Compound; Space group; System; Functional; Result
Sc4Co2PdZn; R-3m; spins ferromagnetic; r²SCAN; net moment 0.12 μB per atom
K2AgAuS2; C2/m; -; PBEsol; energy of formation -0.70 eV per atom